Q: What does DFT-PBE give for ordered Zr0.75Ti0.25O2 in Amm2 (uniaxially strained by -1% along [100])?
A: The longest O–neighbour distance in the first coordination sphere is 2.097 Å and the average Poisson strain is 0.392 %.

Q: What does DFT-PBE give for ordered AlTa0.5Nb0.5O4 in Cm ((010) in-plane biaxial strain of +1%)?
A: The longest O–neighbour distance in the first coordination sphere is 2.224 Å and the perpendicular strain ε_⊥ along the (010) normal is -0.651 %.